DFT results

We ran optB88-vdW on Mg2Zn3CdSe4Te2 (P1) (remark: doubtful: it includes the strain energy of another functional's geometry) and found that its enthalpy of mixing ΔH_mix from the Cm end members MgZn2Se2Te and MgCd2Se2Te is 0.182 meV per atom.